crystal; symmetry; system; functional; remark; result
Sn3Ge2; Cm, monoclinic; point defect Si_Ge (next to 4 Ge and 4 Sn), 25% Si; LDA; -; density of states within about 0.4 eV of the Fermi energy 0.451 states/eV per atom
Ta3W4N7; P-6m2, hexagonal; point defect C_N (site 4 of 4), 14.3% C; LDA; -; density of states within about 0.4 eV of the Fermi energy 0.328 states/eV per atom
V3Cr3Pd2; R32, rhombohedral; -; r2SCAN; doubtful; "density of states within about 0.4 eV of the Fermi energy 0.830 states/eV per atom; spin polarisation in the vicinity of the Fermi level -9.10 %; GH 84.85 GPa; Young's modulus (Voigt–Reuss–Hill average) 210.0 GPa; frequency of the highest optical mode at Γ in the computed cell 271.3 1/cm; highest spin moment of any atom 2.569 Bohr magnetons"
K2NbSnO6; Fm-3m; neutral Sn vacancy, 40-atom cell; HSEsol; -; density of states within about 0.4 eV of the Fermi energy 0.218 states/eV per atom
Sr2AgGa3; Fmmm; Si substituting for Ga (site 1 of 2), 1 in 18; HSE06; -; density of states within about 0.4 eV of the Fermi energy 0.435 states/eV per atom
Hf3TiC4; C2/m, monoclinic; point defect Ta_Ti, 1 in 6; r2SCAN; -; density of states within about 0.4 eV of the Fermi energy 0.139 states/eV per atom
YScNb2Ge2; P4mm, tetragonal; neutral point defect H_i, 24-atom cell; r2SCAN; -; density of states within about 0.4 eV of the Fermi energy 0.637 states/eV per atom
La2Ir4AsP3; P-4m2, tetragonal; -; HSE06; -; density of states within about 0.4 eV of the Fermi energy 0.293 states/eV per atom
Hf2FeIr; P4/mmm, tetragonal; neutral point defect Fe_Ir, 32-atom cell; PBEsol; -; "density of states within about 0.4 eV of the Fermi energy 0.623 states/eV per atom; spin polarisation in the vicinity of the Fermi level 33.31 %; highest spin moment of any atom 0.968 Bohr magnetons"
MoRh2; Pnma, orthorhombic; -; r2SCAN; -; density of states within about 0.4 eV of the Fermi energy 0.649 states/eV per atom
La2Ni4AgSi3; P-4m2; -; HSE06; -; density of states within about 0.4 eV of the Fermi energy 0.494 states/eV per atom
MgY3Pd2CuAl2; Amm2, orthorhombic; neutral point defect V_Y (site 2 of 2), 36-atom cell; WC; -; density of states within about 0.4 eV of the Fermi energy 0.633 states/eV per atom
Y4PtSe2S; P2/m, monoclinic; neutral point defect V_Pt, 32-atom cell; vdW-DF2; -; density of states within about 0.4 eV of the Fermi energy 0.592 states/eV per atom
Ti2CuAl3; P63/mmc; -; r2SCAN; -; "density of states within about 0.4 eV of the Fermi energy 0.533 states/eV per atom; spin polarisation in the vicinity of the Fermi level -32.05 %; highest spin moment of any atom 0.728 Bohr magnetons"
In3Ga3PSb5; Pmm2, orthorhombic; neutral point defect Ga_Sb (site 2 of 3), 24-atom cell; PBEsol; -; density of states within about 0.4 eV of the Fermi energy 0.264 states/eV per atom
La4AsPTe2; Pmm2, orthorhombic; -; HSE06; -; "density of states within about 0.4 eV of the Fermi energy 0.309 states/eV per atom; GH 36.49 GPa; Young's modulus (Voigt–Reuss–Hill average) 92.08 GPa; frequency of the highest optical mode at Γ in the computed cell 254.6 1/cm; E_mix (ref. La2AsTe and La2PTe, both Pmmn) 1.786 meV per atom; ν (Hill average) 0.262"